First-principles data

| compound | space group | system | theory | remark | average distance between the defect O and its 2 neighbouring Ge atoms in a supercell of 64 lattice sites sampled at a single k-point [angstrom] | shortest F–Ge bond length at the defect (64-site supercell, single k-point) [angstrom] |
|---|---|---|---|---|---|---|
| diamond-cubic Ge | Fd-3m | interstitial F next to interstitial O, at the measured lattice, charge -1, Cs symmetry | DFT-PBEsol | the cell may be too small | 1.790 | 2.257 |